First-principles data

PBEsol predicts that HgMg2ZnS2Se2 in Amm2 has an energy of mixing from HgZn3S2Se2 and HgMg3S2Se2 in the Amm2 structure of 10.96 meV/atom.